| crystal | space group | system | method | remark | result |
|---|---|---|---|---|---|
| an O vacancy near the interface of amorphous Al2O3 on ZnO(11-20) | - | 0.5 Å into the amorphous Al2O3 from interface 1, at a site bonded to 2 Al + 1 Zn | TASK | one site in one model; one charge is only metastable; a lower structure may be missing; the same calculation in HSE06 missed its lab check | +2/0 CTL relative to the ZnO VBM 2.78 eV |
| aqueous [Y(C2O4)2(H2O)4]⁻ | - | dodecahedral, singlet, ligand bound by 4 carboxyl O; ligand, in any protonation state: oxalate | B3LYP-D4/C-PCM with no outer waters | - | shortest Y–O bond distance to the ligand's carboxyl O 2.315 angstrom; length of the longest yttrium–carboxyl oxygen bond 2.345 angstrom; minimum Y–O(H2O) bond distance 2.438 angstrom; Y–H2O bond length (max) 2.461 angstrom |
| freestanding rutile-type TiO<sub>2</sub> (P42/mnm) nanosheet with (101) faces and a thickness of 6 cation layers | - | 2×1 lateral cell, per face 1 × 3 O taken out and 1 × 2 N put in their place, per 50 Å² cell | r2SCAN+rVV10 | not checked against measurements | average N–cation bond length for N coordinated by 4 cations in the film interior 2.02 angstrom; average net Bader charge of nitrogen atoms bonded to 4 cations within the film -1.49 e |
| TiAl3 | I4/mmm | cleavage on the (101) plane, D022 structure, cut between atomic planes 0.87 Å apart, with Al outermost on both sides | r2SCAN | not checked against measurements; r2SCAN probably overstates the clean faces' magnetism | work of cleavage into two relaxed (1×1) surfaces 3.99 J m⁻²; ideal work of separation W<sub>sep</sub> to create two unrelaxed surfaces 4.18 J m⁻²; ideal cleavage strength (rigid separation) 25.2 GPa; displacement jump at peak traction 0.71 angstrom; ideal work of separation per severed bond (no relaxation) 0.47 eV |
| bare Al(111) | - | ordered monolayer of the alkyne C14H26 (R-C≡CH → RCC* + ½ H2, R = dodecyl), 3.63 molecules per nm², 1 per cell | rev-vdW-DF2 | not checked against measurements; a thicker slab binds a little more weakly | monolayer formation energy per molecule from the uncoated substrate and the vapor (negative values favorable) -1.47 eV; grafting energy per unit area from the vapour onto the ungrafted surface (negative = favourable) -5.3 eV/nm² |
| gas-phase dissociative electron attachment e⁻ + Ru(MeCp)(NH2) → Ru(NH2) + MeCp⁻ | - | - | CCSD(T)//ωB97X-D3(BJ) | not checked against measurements; some of this molecule's thresholds have a large triples correction | thermodynamic energy threshold E<sub>thr</sub> at 0 K 3.26 eV |
| hydroxylated monoclinic HfO<sub>2</sub>(001) surface (7.6 bridging OH/nm²) | - | reacted ZrCp(NMe2)3 (turned into C11H24N3Zr (with H from the slab, on Hf and O)), adsorbed at a surface density of 0.95 × 10¹⁴ per cm² | r2SCAN on r2SCAN+rVV10 geometries | other products may be lower | adsorbate-induced vacuum level shift relative to the adsorbate-free surface -0.77 eV |
| wurtzite AlN | - | (C<sub>N</sub>–C<sub>N</sub>) defect complex, charge -1, spin 1/2, about Cs symmetry, nucleus: Al with 2 N at 1.89 Å and 2 C at 1.94 to 1.97 Å, 1.97 Å from the atom with the most spin | DD-PBE0 on HSE06 geometries | the isotropic part lacks core polarization | ²⁷Al isotropic hyperfine coupling constant -63.0 MHz; axial part b of the aluminum-27 hyperfine interaction (A∥ = A<sub>iso</sub> + 2b) 13.9 MHz |
| the aqueous cleavage of the Si-O bond of Si(OH)F2-OH by water (helped by H3PO4) | - | 3 further explicit waters, etchant at 1 mol/L, associative path | ωB97M-V/SMD//B3LYP-D4 | this method missed its lab check | electronic energy of the first transition state (Si-O bond formation) relative to the separated reactants -34.2 kJ/mol; electronic energy of INT1 (adduct) relative to the isolated reactants -42.3 kJ/mol; electronic energy ΔE of the second TS (transfer of H) measured from the separated reactants -23.7 kJ/mol; ΔE(TS3, H transfer) relative to isolated reactants -24.4 kJ/mol; electronic energy of INT3 (adduct) relative to the separated reactants -46.2 kJ/mol; E<sub>el</sub>(TS4, Si–O cleavage) − E<sub>el</sub>(separated reactants) -21.9 kJ/mol |
| Si-N bond breaking in silicon nitride (modeled by the cluster SiF<sub>3</sub>-N(SiH<sub>3</sub>)<sub>2</sub>) by H2O with assistance from F⁻ in aqueous solution | - | 3 extra explicit H2O, [etchant] = 1 M, associative alternative to the lowest pathway found | LC-ωPBE-D3(BJ)/SMD//B3LYP-D4 | this method missed its lab check; ωB97M-V's Si-N barriers are far below those from measured etch rates | Gibbs energy of activation at 25 °C taken as the largest increase from the reactants or any preceding minimum 39.5 kJ/mol |
| cubic zinc-blende AlN with 16.7% of the cations substituted by Be and 16.7% by Ti | - | cell and ions relaxed to zero stress, single Al<sub>32</sub>Be<sub>8</sub>Ti<sub>8</sub>N<sub>48</sub> SQS cell | r2SCAN+rVV10 | - | effective coordination number of nitrogen 4.0; mean bond distance of N to its bonded neighbours 1.882 angstrom |
| decomposition of surface-bound CH<sub>3</sub>CH<sub>2</sub>I to surface-bound C<sub>2</sub>H<sub>5</sub> and I on Ir(111) with 7.8 coadsorbed Cl atoms per nm² | - | in-plane cell area 1.03 nm² | harmonic transition-state theory on optB88-vdW//rev-vdW-DF2 | the same calculation in rev-vdW-DF2 missed its lab check on clean surfaces' barriers; the layer rearranges into a higher form than its reference, and a lower one may exist; the barrier may be too high, as the path starts above the reactants' lowest state; the search may have missed a lower arrangement of the layer; a lower path, on which other bonds change too, may exist | log10 of the reverse rate coefficient in s⁻¹ per surface site at 300 °C, for unit coverages of the reacting species -2.1 |
| amorphous In-Ga-Zn-O (In:Ga:Zn = 10:1:1) | - | In atom (bonded to 6 O; 3.87 Å from the defect) at an O vacancy with one H 3.6 Å away (charge -1; as H on metal; the missing O was bonded to 3 In and 1 Zn; the metals nearest to the vacant site are In at 1.7 Å, In at 2.0 Å, In at 2.3 Å, In at 3.5 Å and In at 3.9 Å) | LAK on r2SCAN geometries | such values missed their lab check, which had only other elements; a learned potential made the glass; it may ionize in a larger cell; metals trap two of the electrons, and in HSE06 such forms are almost never as stable as charge +1 | ¹¹⁵In NMR quadrupolar coupling parameter C_Q -229 MHz |
| HfZrO<sub>4</sub> | Pc | (C<sub>O</sub>–H<sub>i</sub>) defect complex, on the O sublattice with 2 Hf and 2 Zr neighbours, average bond length 2.19 Å, total magnetization 1 μB for q = 0 and 0 μB for q = -1, in a metastable structure at q = 0 | DD-r2SCAN | one charge is never the lowest (negative U); such values missed their lab check | vertical optical emission energy, conduction band to defect, charge 0 before capture 2.31 eV; vertical excitation energy from the defect level to the CBM, initial charge state -1 4.47 eV |
| bare (0001) surface of α-Al<sub>2</sub>O<sub>3</sub> | - | N atom (bonded to 2 C and Ta, and to Al of the surface; N-C 1.49 Å, N-Ta 2.22 Å, N-surface Al 1.99 Å) of intact adsorbed Ta(NMe2)5, adsorbed at a surface density of 0.73 × 10¹⁴ per cm² | PBEsol ΔSCF on r2SCAN+rVV10 geometries | its lab check passed, but had no case like this; partly dissociated, with a bond stretched by over 18%; at best metastable, as a reacted form is lower | N 1s binding energy (referenced to the vacuum level of the adsorbate-free surface, calibrated to one measured line) 404.41 eV |
| Ga<sub>2</sub>O<sub>3</sub> in the amorphous phase | - | O atom (bonded to 3 Ga at 1.84 to 2.18 Å), no defects, quench #8 | LAK on r2SCAN geometries | such values missed their lab check; a learned potential made the glass | ¹⁷O C_Q 5.21 MHz |
| amorphous GaZnO_x (Ga/Zn = 2/1) | - | O atom (bonded to 2 Ga and 1 Zn; 2.91 Å from the defect) at an O vacancy (charge +2; the missing O was bonded to 3 Ga; nearest metals Ga at 1.7 Å, Ga at 1.9 Å, Ga at 2.5 Å, Ga at 3.3 Å and Zn at 3.3 Å) | LAK on r2SCAN geometries | such values missed their lab check; a learned potential made the glass; includes a lasting rearrangement of the glass | ¹⁷O C_Q 5.34 MHz |
| VSi<sub>2</sub> | P6<sub>2</sub>22 | (B<sub>i</sub>–Vac<sub>V</sub>) defect complex, in a hole beside the vacant site | r2SCAN + defect scattering theory | not checked against measurements; only the initial slope, as a whole at.% may add far less | orientationally averaged specific residual resistivity (dilute limit) 87.8 μΩ cm per at.%; Δρ<sub>0</sub>,a/c in the dilute limit 110 μΩ cm per at.%; dilute-limit defect resistivity per at.% for current along c 43.8 μΩ cm per at.% |
| single Hf atom adsorbed on Cu(111) | - | - | r2SCAN+rVV10 | this method missed its lab check on metal adatoms | adatom adsorption energy E<sub>ads</sub> (gas-phase atom as zero, negative if bound) -4.302 eV |
| amorphous In-Ga-Zn-O (In:Ga:Zn = 3:2:1) | - | Ga atom (bonded to 4 O at 1.84 to 1.96 Å), no defects, quench #6 | r2SCAN with semicore states | such values missed their lab check; a learned potential made the glass | NQCC C_Q for Ga-71 -22.8 MHz |
| Ag substituting for Ru at the Σ3 (111)[1-10] symmetric tilt grain boundary in CsCl-type RuAl | - | segregant areal density 3.24 nm^-2 | PBEsol + Landauer transport | the same calculation in r2SCAN missed its lab check on pure metals' clean boundaries; the solute hardly binds there; the solute's site lies off the boundary plane; may not be converged | segregation-induced change in GB specific resistance 0.12 fΩ m²; resistance–area product (RA) 1.61 fΩ m²; mean electron reflection probability 69.1 %; Landauer conductance per unit area 0.4281 ×10¹⁵ S/m² |
| Si vacancy near the Al<sub>2</sub>O<sub>3</sub>/Si(001) interface | - | 0.4 Å into the Si from interface 2, the lower (001) face of Si against Al2O3, at a site bonded to 2 O + 2 Si | HSE06 | one site in one model; includes a wider rearrangement of the stack; not converged with the cell's size; this method missed its lab check | E(-1/-2) − E<sub>V</sub>, with E<sub>V</sub> of amorphous Al<sub>2</sub>O<sub>3</sub> 4.31 eV; conduction band minimum of amorphous Al<sub>2</sub>O<sub>3</sub> minus the (-1/-2) charge transition level 1.13 eV |
| SiBrI* → SiI* + Br* on the Si/Ti-terminated C54-TiSi<sub>2</sub>(131) surface (lattice parameters a < b < c) | - | - | rev-vdW-DF2 | further bonds break past the saddle | imaginary frequency of the transition state (magnitude, rigid slab) 8 1/cm; transition-state net Bader charge of the adsorbate -0.77 e |
| wurtzite ZnO(0001) film sandwiched between Ta-terminated TaC(111) electrodes under short-circuit conditions | - | t = 8 cation layers, B1 TaC strain-matched to the film, single-domain state | r2SCAN+rVV10 | not checked against measurements | average out-of-plane polar cation–anion displacement in the bulk 0.63 angstrom |
| step CCC* → C2* + C* on θ-CuAl<sub>2</sub>(101) terminated by both Al and Cu | - | - | harmonic transition-state theory on rev-vdW-DF2 | this method missed its lab check on barriers; the surface itself rearranges | log10 of the forward rate constant in s⁻¹ at 200 °C -2.5; log10 of the forward rate constant in s⁻¹ at 300 °C 0.2; log10 of the forward rate constant in s⁻¹ at 400 °C 2.2; log10 of the reverse rate coefficient in s⁻¹ per surface site at 300 °C, for unit coverages of the reacting species 4.5 |
| Mo monomer at an A step (square microfacet) on Pd(111) | - | - | transition-state theory on r2SCAN+rVV10 with PBEsol's prefactor | this method missed its lab check on barriers; the adatom is metastable, as it's lower once it enters or rearranges the surface; functionals disagree on its spin; the slab's magnetism may be an artefact; the prefactor is assumed, and may be tenfold off; only a scale, as the barrier is under 3 kT | terrace site-to-site jump frequency per path at 25 °C 4.6e+11 s⁻¹; terrace site-to-site jump frequency per path at 100 °C 7.3e+11 s⁻¹; terrace site-to-site jump frequency per path at 250 °C 1.2e+12 s⁻¹; terrace site-to-site jump frequency per path at 400 °C 1.6e+12 s⁻¹ |
| amorphous InGaZnO<sub>4</sub> surface at a coverage of 6.9 OH per nm² | - | N atom (in C8H23N2Si; bonded to H, 2 C and Si; donating an H bond to O) of reacted SiH2(NEt2)2 (turned into C8H23N2Si (with H from the slab, on Ga and O)), adsorbed at a surface density of 0.43 × 10¹⁴ per cm² | PBEsol ΔSCF on r2SCAN+rVV10 geometries | not checked against measurements; one small patch, and a learned potential made the glass; the surface is metastable, as it has a lower form; other products may be lower | N 1s ΔE<sub>B</sub> vs. gas-phase BDEAS N bonded to 2 C and Si 0.76 eV |
| amorphous ZrSiO<sub>4</sub> with one added Al atom | - | q = +1, mean over supercells | r2SCAN | a learned potential made the glass; an electronic state is unsure; charge or spin leaves the guest in some cells | Bader charge of Al at the transition state of migration 2.16 e; d<sub>NN</sub>(Al) at the migration transition state 1.73 angstrom; strain energy of the glass at the transition state of migration 6.76 eV |
| β-Si3N4 | P63/m | Tc on Si's site, net spin 2 μB at charge +1 and 1 μB at charge 0 | r2SCAN | - | ΔQ in the one-dimensional configuration coordinate diagram (+1/0) 1.18 amu^½ Å; largest atom displacement on changing charge state, +1/0 0.10 angstrom |
| NH<sub>3</sub>* dissociation to NH<sub>2</sub>* + H* on the Ru/Si termination of CsCl-type RuSi(110), N-precovered at 6.2 nm⁻² | - | in-plane cell area 0.97 nm² | optB88-vdW//rev-vdW-DF2 | not checked against measurements; the surface itself rearranges; an adsorbed state may be short-lived | reaction energy relative to isolated adsorbed species, without coadsorbate interactions 0.55 eV |
| MgO | Fm-3m | Re<sub>Mg</sub>, total spin moment of 3 μB in the +2 charge state and 2 μB in the +1 charge state | r2SCAN | such barriers missed their lab check, and real ones can be far lower | Marcus barrier for conduction-band electron capture by the +2 charge state 0.54 eV; classical hole-capture energy barrier from the crossing of the configuration-coordinate curves, initial charge +1 0.68 eV; ΔE<sub>b</sub> for h⁺ capture (Marcus), initial charge state +1 0.65 eV |
| amorphous InZnO_x (In/Zn = 1/2) | - | O atom (bonded to 1 In and 3 Zn; 3.31 Å from the defect) at an O vacancy holding one H (charge +1; as H on metal; the missing O was bonded to 4 Zn; nearest metals Zn at 1.8 Å, Zn at 1.8 Å, Zn at 2.0 Å, Zn at 2.4 Å and Zn at 3.1 Å) | r2SCAN | not checked against measurements; a learned potential made the glass; without the cell's charged background, about 0.2 eV higher per unit of positive charge; with the core hole its sign may differ | initial-state O 1s core-level shift (CLS) from the mean O binding energy in the defect-free film -0.20 eV; initial-state ΔBE(O 1s) vs. the same atom without the defect 0.18 eV |